First-principles data

The (11-20) face of YCuP (P-6m2) (5.8 Å slab) was studied in DFT-r2SCAN, where its mean distance to the nearest neighbour equals 2.473 Å, its distance between the film's outermost nuclei equals 3.950 Å and its shortest distance between two atoms equals 2.258 Å. The (11-20) face of Ti2SnO6 (P-31m) (10.0 Å slab) was studied in DFT-HSE06, where its mean distance to the nearest neighbour equals 1.887 Å, its distance between the film's outermost nuclei equals 9.413 Å and its shortest distance between two atoms equals 1.818 Å. An ultrathin sheet of ZnS2C2O6F6 (R-3) (2-layer) was studied in HSE06+D3, where its mean distance to the nearest neighbour equals 1.426 Å, its height between the outermost atoms equals 18.23 Å and its mean spacing of the layers equals 10.45 Å. Within DFT-r2SCAN, the (110) surface of AgCu9 (P4/m) (12.2 Å film) is found to have a mean distance to the nearest neighbour of 2.482 Å, a distance between the film's outermost nuclei of 11.34 Å and a shortest distance between two atoms of 2.419 Å. The (100) face of Ni2HfGe2 (I4/mmm) (5.7 Å slab) was studied in DFT-r2SCAN, where its mean distance to the nearest neighbour equals 2.376 Å, its distance between the film's outermost nuclei equals 4.474 Å and its shortest distance between two atoms equals 2.221 Å. The (110) surface of Sr2Zn3 (Cmce) (7.4 Å film) was studied in DFT-r2SCAN, where its mean distance to the nearest neighbour equals 2.791 Å, its distance between the film's outermost nuclei equals 6.889 Å and its shortest distance between two atoms equals 2.500 Å. The (100) surface of Mg2LaPt2 (I4/mmm) (4.1 Å film) was studied in DFT-r2SCAN, where its mean distance to the nearest neighbour equals 2.671 Å, its distance between the film's outermost nuclei equals 2.215 Å and its shortest distance between two atoms equals 2.619 Å. The (11-20) face of ZnGa4As4S (R3m) (4.0 Å slab) was studied in DFT-HSE06, where its mean distance to the nearest neighbour equals 2.352 Å, its distance between the film's outermost nuclei equals 2.569 Å and its shortest distance between two atoms equals 2.259 Å. Within DFT-r2SCAN, the (101) face of Ru2Ir3Zn (P4/mmm) (13.1 Å slab) is found to have a mean distance to the nearest neighbour of 2.610 Å, a distance between the film's outermost nuclei of 12.03 Å and a shortest distance between two atoms of 2.544 Å. The (100) face of Be4CdTe5 (I-4m2) (8.1 Å slab) was studied in DFT-HSE06, where its mean distance to the nearest neighbour equals 2.436 Å, its distance between the film's outermost nuclei equals 7.035 Å and its shortest distance between two atoms equals 2.369 Å. Within DFT-HSE06, the (11-20) face of Ca2MgO3 (P-3m1) (9.7 Å slab) is found to have a mean distance to the nearest neighbour of 2.151 Å, a distance between the film's outermost nuclei of 8.291 Å and a shortest distance between two atoms of 1.978 Å. The (001) face of ZrIr2Si (Cmcm) (13.8 Å slab) was studied in DFT-r2SCAN, where its mean distance to the nearest neighbour equals 2.445 Å, its distance between the film's outermost nuclei equals 12.92 Å and its shortest distance between two atoms equals 2.290 Å.